[r2SCAN] LuFeC2 (Amm2): reflectance (450 nm) = 36 %, reflectance (550 nm) = 40 %, reflectance (633 nm) = 43 %, reflectance (650 nm) = 44 %
[r²SCAN+rVV10] SrLa3Se4 (Cmmm): reflectance (450 nm) = 7 %, reflectance (550 nm) = 23 %, reflectance (633 nm) = 20 %, reflectance (650 nm) = 20 %